Simulation summary

- Ga3PSb2 (P3m1), neutral Sb vacancy (site 2 of 2), 24-atom cell, from the pure elements: PBEsol formation enthalpy 2.3 eV
- Co3VSi5 (#119), Pd atom occupying a Co lattice site (next to 8 Si), 1 out of 12: r²SCAN electronic density of states near the Fermi level (within about 0.4 eV) 0.287 states/eV per atom
- Hf2ZrTaSe8 (Pm): r²SCAN+D3(BJ) volume 24 Å3/atom
- AuAg2Sn (I-4m2), In substituting for Ag (site 1 of 2), 1 in 16: PET-OMat-S (machine-learned potential) substitution energy 0.1 eV